formula & space group & system & method & remark & result \\
\hline
BiInSb2Te6 & Cm & - & PBE+D3(BJ) & doubtful & density of states N(E) averaged over approximately E$_{F}$ ± 0.2 eV 0.083 states/eV per atom \\
(110)-oriented tetragonal WGeSi surface & I4mm, tetragonal & 4.6 Å slab & PBEsol & - & density of states N(E) averaged over approximately E$_{F}$ ± 0.2 eV 0.883 states/eV per atom \\
(010)-oriented monoclinic HfZr$_{2}$N$_{3}$ surface & C2/m, monoclinic & 4.8 Å slab & PBEsol & - & density of states N(E) averaged over approximately E$_{F}$ ± 0.2 eV 0.627 states/eV per atom \\
(010)-oriented orthorhombic Hf$_{3}$O$_{8}$ surface & Cmmm, orthorhombic & 5.6 Å slab & PBEsol & - & density of states N(E) averaged over approximately E$_{F}$ ± 0.2 eV 1.058 states/eV per atom \\
(110)-oriented tetragonal RuFe$_{2}$Ni surface & P4/mmm, tetragonal & 6.3 Å slab & PBE & - & density of states N(E) averaged over approximately E$_{F}$ ± 0.2 eV 1.560 states/eV per atom; spin polarization near the Fermi level -12.34 %; largest on-site spin moment 2.763 μ_B \\
(100)-oriented D023 ZrAl$_{3}$ surface & - & 4.0 Å slab & PBEsol & - & density of states N(E) averaged over approximately E$_{F}$ ± 0.2 eV 0.695 states/eV per atom \\
(010)-oriented orthorhombic ThWB$_{4}$ surface & Cmmm, orthorhombic & 4.8 Å slab & r2SCAN & - & density of states N(E) averaged over approximately E$_{F}$ ± 0.2 eV 0.870 states/eV per atom \\
(11-20)-oriented rhombohedral RuIr surface & R-3m, rhombohedral & 8.1 Å slab & PBEsol & - & density of states N(E) averaged over approximately E$_{F}$ ± 0.2 eV 1.332 states/eV per atom \\
rhombohedral Zr$_{2}$CN & R-3m, rhombohedral & - & r2SCAN & - & density of states N(E) averaged over approximately E$_{F}$ ± 0.2 eV 0.236 states/eV per atom; mean Fermi speed 8.654 10⁵ m/s \\
tetragonal TaNiAl$_{2}$ & I-4m2, tetragonal & - & PBE & - & density of states N(E) averaged over approximately E$_{F}$ ± 0.2 eV 0.750 states/eV per atom; mean Fermi speed 3.194 10⁵ m/s \\
(110)-oriented tetragonal ordered Ta$_{0.5}$Nb$_{0.5}$C surface & P4/mmm, tetragonal & 6.7 Å slab & r2SCAN+rVV10 & doubtful & density of states N(E) averaged over approximately E$_{F}$ ± 0.2 eV 0.379 states/eV per atom \\
(100)-oriented tetragonal CaNiZnP$_{2}$ surface & I-4m2, tetragonal & 7.7 Å slab & PBE & doubtful & density of states N(E) averaged over approximately E$_{F}$ ± 0.2 eV 0.494 states/eV per atom \\